First-principles data

the reaction SiHOCH(CH3)2* → SiOCH(CH3)2* + H* on Si-terminated C49-TiSi2(021) (axes a < c < b); harmonic transition-state theory on RPBE//rev-vdW-DF2 (remark: the surface itself rearranges); log10 of the forward rate coefficient in s⁻¹ at 200 °C 13.0; log10 of the forward rate coefficient in s⁻¹ at 300 °C 13.1; log10 of the forward rate coefficient in s⁻¹ at 400 °C 13.1
elementary step MoO(OH)* + H* → MoO* + H2O* on Mo(110); harmonic transition-state theory on optB88-vdW//rev-vdW-DF2 (remark: the same calculation in rev-vdW-DF2 missed its lab check on barriers; the saddle is only one stage's, and another may be higher; DFT didn't follow the whole path); log10(kf/s⁻¹) at 200 °C, per site at unit coverages -7.3; log10(kf/s⁻¹) at 300 °C, per site at unit coverages -3.6; log10(kf/s⁻¹) at 400 °C, per site at unit coverages -1.0; log10 of the reverse rate constant in s⁻¹ at 300 °C, per site at unit coverages 10.1